compound  symmetry  system  functional  remark  result
beta-silicon nitride  -  substitutional Ge on the Si site paired with substitutional C on the N site  HSE06 hybrid DFT  some electrons of C_N–Ge_Si(-3) may be the host's own  binding energy of the complex (positive means attraction) for E_F at the CBM -1.01 eV
beta-Y2Si2O7  C2/m  O vacancy, site 2c at 0 0 0.5  HSE06 hybrid DFT  further charges may be stable  trap level E_t − E_v (0/+2) 4.19 eV; trap depth E_c − E_t (0/+2) 2.40 eV
La2 P4 Rh3 Ru1  P-4m2, No. 115  (0 0 1) facet, outermost layer a half-occupied layer of La, subsurface Rh  r2SCAN meta-GGA  -  vacuum work function 1.85 eV
Nb1 S4 Ti1  C2/m, No. 12  -  r2SCAN+rVV10  -  exfoliation energy (E_exf) 22.8 meV/Å²; E_exf per atom 76 meV atom⁻¹; N(E_F) of the monolayer 0.37 per eV per atom; monolayer work function 5.60 eV; layer thickness between outermost atomic planes 2.98 Å
YIrGa  Pnma  (101) surface, ending in YIr over Y  r2SCAN meta-GGA  -  vacuum work function 3.31 eV
MoB  I41/amd  (101) surface, ending in Mo over B and Mo  r2SCAN meta-GGA  -  surface relaxation Δz of the outer Mo atoms (relative to the slab center, outward positive) -0.17 Å
CuIn0.733Rh0.267O2  R-3m, No. 166  randomly substituted solid solution  r2SCAN meta-GGA  -  mean atomic volume 13.1 A^3/atom
Ni3 O8 Zn2  P63mc, No. 186  (10-10) facet, outermost layer 2 O, subsurface Zn2NiO  r2SCAN+U  -  mean of the two principal surface stresses (tension positive) 0.0 N/m
weberite-type La3TaO7  Cmcm  (110) surface, ending in half a plane of O over 2 O and O, from the bulk band edges  HSE06 hybrid DFT  -  valence band maximum below the vacuum level 7.16 eV
Co1 Cs2 O3  Cmce, No. 64  (0 1 0) facet, outermost layer Cs, subsurface O, from the bulk band edges  HSE06 hybrid DFT  -  valence band maximum below the vacuum level 4.17 eV
Ti3Te4  C2/m  dilute Mn solute  r2SCAN+rVV10  it replaces Ti  E_sol at the solubility limit -0.02 eV; ΔV on adding the solute 0.3 Å³ per solute atom; μ_solute -4.2 μ_B
Ru0.5Fe0.5Al6  Cmcm, No. 63  randomly substituted solid solution  r2SCAN meta-GGA  -  mean Ru–Al NN distance 2.58 Å; mean Fe–Al NN distance 2.52 Å
CdP2  Pna21  As on P's site, site 4a at 0.12 0.44 0.35, in the growth that favours it most  r2SCAN with HSE06 band edges  -  formation energy with the Fermi level at midgap 0.13 eV
Ga1 Pd2 Sc1  Fm-3m, No. 225  Al at infinite dilution  r2SCAN meta-GGA  it replaces Ga  E_sol at the solubility limit -0.01 eV; ΔV on adding the solute 0.3 Å³ per solute atom
kesterite Cu2BeSnSe4  -  (1 0 3) facet, outermost layer Se, subsurface Be and, on the other side, outermost layer Sn, subsurface Se  r2SCAN meta-GGA  -  γ_avg 0.55 J/m²; directionally averaged mean tensile surface stress f 0.7 N/m
Cd1 Hg1 Te2  Cm, No. 8  vacancy on the Te sublattice, Wyckoff position 2a (0.44, 0, 0.81)  HSE06 hybrid DFT  further charges may be stable  trap level E_t − E_v (0/+2) 0.65 eV; trap depth E_c − E_t (0/+2) 0.07 eV